solid Ti(C5H4tBu)(C5H7N2)Cl2 (C5H7N2 has SMILES Cc1cc(C)[n-]n1), crystal of discrete molecules packed in P-1, 2 f.u. in the primitive cell / PBE0-D4//rev-vdW-DF2 (remark: the same calculation in rev-vdW-DF2 missed its lab check on differences between like compounds) / sublimation energy at 0 K without ZPE: 115.7 kJ mol⁻¹ / ΔH_sub(298 K): 110.4 kJ mol⁻¹ / D4 vdW part of the vibrationless sublimation energy: 115.4 kJ mol⁻¹